PW91 predicts that Cd$_6$S$_5$Se (P3m1) has a formation energy from the elements of -0.72 eV/atom. r²SCAN predicts that TaNbS5 (P1) has a formation energy from the elements of -0.88 eV/atom. Experimentally, CuInSe2 (I-42d) has a formation enthalpy of -200 kJ/mol. PBEsol predicts that CuAu-type CuInSe$_2$ has a formation energy from the elements of -0.41 eV/atom. SevenNet-0 (machine-learned potential) gives SnGe$_2$Si$_3$N$_8$ (C2) a formation energy from the elements of -0.44 eV/atom. LDA predicts that calcite-type FeBO$_3$ (remark: doubtful: it includes the strain energy of another functional's geometry) has a formation energy from the elements of -2.13 eV/atom. In experiments on Mg2Pb (Fm-3m), the formation enthalpy is -52.7 kJ/mol (fluorite, 298 K). LDA gives antifluorite Mg$_2$Pb a formation energy from the elements of -0.13 eV/atom. PBE predicts that In$_4$AlBP$_6$ (P3m1) (remark: doubtful: it includes the strain energy of another functional's geometry) has a formation energy from the elements of -0.10 eV/atom. r2SCAN+rVV10 predicts that AlB3N4 (Imm2) has a formation energy from the elements of -0.98 eV/atom. PET-MAD-S 1.6 (machine-learned potential) gives SnPtSe$_4$ (P2/m) (remark: doubtful: it includes the strain energy of another functional's geometry) a formation energy from the elements of -0.43 eV/atom. r²SCAN gives Na2CaSiO4 (I-42m) a formation energy from the elements of -2.67 eV/atom. PBE+U predicts that Li2Fe3SbO8 (Cc) has a formation energy from the elements of -1.95 eV/atom. rVV10 gives TcNBr (P$\bar{6}$m2) a formation energy from the elements of 0.38 eV/atom.